crystal & symmetry & system & theory & calculated widest gap in the density of states around EF [eV] & calculated ε(lowest unoccupied) − ε(highest occupied) [eV] & net μ_spin per cell [μ_B] & largest single-site spin moment (m_max) [μ_B] \\
\hline
Mg2CuGaSe4 & I-42m & I substituting for Se, 1 in 20 & DD-r2SCANH & 1.441 & 0.698 & 1 & 0.264 \\